Calculated properties

According to r²SCAN, a 2D sheet of SiP2 has an a of 3.441 Å, a length of lattice vector b of 10.27 Å and a vertical distance between the top and bottom atoms of 5.571 Å.
At the PBEsol level, the (101) face of Y3Ru2Zn (P4/mmm) (12.9 Å thick layer) shows a computed bandgap of 0.00 eV.
According to HSE06, BaZnTiSe4 (P4/nbm) has a computed bandgap of 2.69 eV.
According to r2SCAN+rVV10, a 2D sheet of CrMnSe4 has a work function Φ of 5.93 eV.
At the HSE06 level, Ni4Cu4Zn (I4/mmm) shows a density of electronic states g(E) within roughly 0.2 eV on either side of the Fermi level of 0.405 states/eV per atom.
At the SG4 level, MgRuIn2 (Cmcm) shows a density of electronic states g(E) within roughly 0.2 eV on either side of the Fermi level of 0.312 states/eV per atom.
According to r²SCAN, Sb_Hg in MgCd2HgSe4 (I-42m) (on 1 of 5 sublattice sites) has a computed width of the largest electronic gap close to E_F of 1.044 eV and a computed highest occupied to lowest unoccupied eigenvalue gap of 0.000 eV.
According to r²SCAN, RbTl2F7 (Cmmm) has a m_e* of 0.43 m_e.
According to EV93, the (110) face of Sc4GeO8 (C2/m) (8.9 Å thick layer) has an IP of 5.03 eV.
At the vdW-DF-C09 level, the (100) face of LiBaGaP2 (C2/m) (10.8 Å thick layer) shows a computed minimum vertical band gap of 0.525 eV.
At the LDA level, the (10-10) face of β-Cr2N (P-31m) (4.1 Å thick layer) shows a density of electronic states g(E) within roughly 0.2 eV on either side of the Fermi level of 1.293 states/eV per atom.
At the HSE06 level, the (100) surface of arsenopyrite-type RhP2 (P21/c) (15.8 Å film) shows an IP of 5.54 eV.
According to evGW0@r2SCAN, Sr_Ba in Ba6ZrO8 (I4/mmm) (on 1 of 12 sublattice sites) has a computed width of the largest electronic gap close to E_F of 3.881 eV and a computed highest occupied to lowest unoccupied eigenvalue gap of 3.881 eV.
According to PBEsol, Pr2S2Te (I4/mmm) has a cell volume per atom of 26.7 A^3/atom.
At the HSE12s level, the (110) surface of ZrCo2Al (Fm-3m) (4.2 Å film) shows a highest spin moment of any atom of 1.845 Bohr magnetons.
At the HSE06 level, the (10-10) face of MgSc2Hf (R-3m) (4.6 Å thick layer) shows a computed bandgap of 0.00 eV.
According to HISS, V4O2H7F (P1) has a computed bandgap of 3.23 eV.
According to HSE06+D3, a 2D sheet of AlAsSiS (P3m1) (3 monolayers) has a computed minimum vertical band gap of 1.784 eV.
At the r²SCAN level, Mg2Sc2Zr (Fmmm) shows a cell volume per atom of 23.5 A^3/atom.
According to r²SCAN, the (110) surface of Co5Si (P4/mmm) (3.6 Å film) has a density of electronic states g(E) within roughly 0.2 eV on either side of the Fermi level of 0.690 states/eV per atom, a spin polarization near E_F of -48.90 % and a highest spin moment of any atom of 1.914 Bohr magnetons.
At the PBEsol level, CaCu2SiSe3Te (Cm) shows a cell volume per atom of 23.3 A^3/atom.
At the HISS+SOC level, the (101) face of HfTaGe (P4/nmm) (10.2 Å thick layer) (remark: doubtful: it includes the strain energy of another functional's geometry) shows a specific surface energy of 3.06 J m-2.
According to LDA, the (11-20) face of Rb2HfF6 (P-3m1) (6.1 Å thick layer) has an IP of 8.05 eV.
According to PBEsol, Ge_Si in Ra2Si (Fm-3m) (on 1 of 8 sublattice sites) has a density of electronic states g(E) within roughly 0.4 eV on either side of the Fermi level of 0.578 states/eV per atom.
At the r²SCAN level, the (110) face of LaYAgZn (F-43m) (12.9 Å thick layer) shows a specific surface energy of 0.94 J m-2.
According to r²SCAN, F_i× in CdHgZnS3 (P3m1) (vs. pure elements, 24 atoms/cell) has a formation energy of -1.38 eV.
According to LDA, Si substituting for N in KNCO (R3m) (1 in 16) has a total spin moment per cell of 1 Bohr magnetons and a highest spin moment of any atom of 0.465 Bohr magnetons.
According to HSE06, V_Pd× (10-fold site) in Ca3Pd4Bi2 (C2/m) (vs. pure elements, 36 atoms/cell) (remark: doubtful: it includes the strain energy of another functional's geometry) has a formation energy of 0.75 eV.
At the B1WC level, Se_O in 2H-CuAlO2 (P63/mmc) (on 1 of 16 sublattice sites) shows a computed width of the largest electronic gap close to E_F of 2.593 eV and a computed highest occupied to lowest unoccupied eigenvalue gap of 2.593 eV.
According to r²SCAN, V_Pd× in Pd2Au5Zn (Pbam) (32-site supercell) has a density of electronic states g(E) within roughly 0.4 eV on either side of the Fermi level of 0.280 states/eV per atom.
According to PBEsol, Ti6V6CrCu2 (Fmmm) has a formation enthalpy of -0.02 eV per atom.
According to PBEsol, the (110) surface of ZrW4Mo5 (P4/mmm) (8.9 Å film) has a work function Φ of 4.66 eV.